Computed values

Q: What does r2SCAN give for RbReF₆ (Fm3̄m)?
A: The volume is 25.7 Å³ per atom.

Task: estimate the PBEsol result for Cu2Cr3VS8 (R-3m).
Answer: volume 16.3 Å³ per atom

Task: estimate the HSE06 result for In₅Ga₃Sb₈ (C2/m).
Answer: volume 26.3 Å³ per atom

Q: What does SevenNet-l3i5 (machine-learned potential) give for InCu₅Sn₂ (Pmm2)?
A: The volume is 16.6 Å³ per atom.